| Crystal | Space group | Theory | Average of the 10 shortest interatomic distances from the Mg site [angstrom] |
|---|---|---|---|
| magnesium zirconium iron germanide (MgZrFeGe2) | C2/m, no. 12 | DFT-r2SCAN | 2.863 |
| rubidium magnesium zinc sulfide (Rb2MgZn2S4) | C2/m, no. 12 | DFT-PBEsol | 2.917 |